VZrPtS6 (space group P3m1) by rVV10 -> density of states within about 0.2 eV of the Fermi energy 0.321 states/eV per atom, spin polarization P close to the Fermi level 75.53 %, maximum local spin moment 1.192 μB
Au2Al2S2TeSe (space group P1) by PBEsol+D3(BJ) -> calculated minimum direct band gap 1.745 eV
Ag2CuC3N3S3 (space group Cm) by PET-OMAD-S (machine-learned potential) -> modulus of rigidity (Hill average) 8.95 GPa, Young's modulus E in the Hill approximation 24.89 GPa, frequency of the highest optical mode at Γ in the computed cell 2178 cm⁻¹, CuCNS–AgCNS mixing energy (R3m endmembers as reference) 2.570 meV per atom, Poisson's ratio νH in the Hill approximation 0.391, vL (polycrystal) 3.966 km s⁻¹
BiAgTe2 (space group R-3m) by PBEsol (remark: without LO-TO splitting) -> maximum zone-center phonon frequency (no LO-TO splitting) 117 cm⁻¹
PbSnBe2P4 (space group I-4) by r2SCAN -> average electron effective mass 0.31 m0
AlIn3PAs3 (space group Pmm2), P = 2 GPa by PET-OMat-S (machine-learned potential) -> cell volume per atom 26.2 A^3/atom
PtTa (space group P4/mmm) by PET-OMat-S (machine-learned potential) -> wavenumber of the lowest-lying optical phonon at the Brillouin zone centre (negative if imaginary) 113.6 cm⁻¹
beta-Sn (space group I4_1/amd), +0.5% [100] uniaxial strain by HSE06 -> wavenumber of the lowest-lying optical phonon at the Brillouin zone centre (negative if imaginary) 46.82 cm⁻¹
TiLi2F6 (space group P-31m) by PET-MAD-S 1.6+D3(BJ) (machine-learned potential) -> modulus of rigidity (Hill average) 45.91 GPa, Young's modulus E in the Hill approximation 112.3 GPa, elastic constant C11 115.4 GPa, elastic constant C12 33.03 GPa, elastic constant C13 44.12 GPa, elastic constant C33 140.3 GPa
GaIn2N2As (space group P3m1), strained +3% in shear between [1-100] and [11-20] by r2SCAN -> wavenumber of the lowest-lying optical phonon at the Brillouin zone centre (negative if imaginary) 58.52 cm⁻¹
PdBaGe3 (space group I4mm), P = 0.5 GPa by SCAN -> cell volume per atom 21.4 A^3/atom
PdZnSc2 (space group Fm-3m) by r2SCAN -> wavenumber of the lowest-lying optical phonon at the Brillouin zone centre (negative if imaginary) 74.91 cm⁻¹, EPC constant λ 0.449, electron mean free path at 300 K 4.856 nm